{"compound": "isolated slab with 12 metal-atom layers built from bulk ferroelectric Pca21 ZrO2 in the (001) orientation", "system": "polarization along c, 1 F⁻ adsorbed on the positive surface and 1 O replaced by F on the negative surface per 27 Å² cell", "method": "r2SCAN on r2SCAN+rVV10 geometries", "remark": "not checked against measurements; rough, as the bare film leaves this phase", "energy change from the bare film (per pair of charges put on the faces, taking up HF and giving off H2O, negative if favorable) [eV]": -1.846}
{"compound": "a free-standing (011) film of 8 cation layers cut from polar orthorhombic (Pca21) HfO2", "system": "polar axis c, at -1.5% biaxial strain, with 1 × (OH⁻ added on the positive face and H⁺ added on the negative face) per 36 Å² cell", "method": "one-shot HSE06 on r2SCAN+rVV10 orbitals and geometries", "remark": "not checked against measurements; the bare film is only metastable", "energy change from the bare film (per pair of charges put on the faces, taking up H2O, negative if favorable) [eV]": -3.525}
{"compound": "isolated slab with 3 metal-atom layers built from bulk ferroelectric Pca21 Hf0.5Zr0.5O2 in the (001) orientation", "system": "polar axis along c, alternating Hf and Zr planes, 2 H2O adsorbed on each surface and 1 H⁺ transferred from the positive to the negative surface per 26 Å² cell", "method": "HSE06 on r2SCAN+rVV10 geometries", "remark": "not checked against measurements; the bare film is only metastable", "energy change from the bare film (per cell, taking up H2O, negative if favorable) [eV]": -7.460}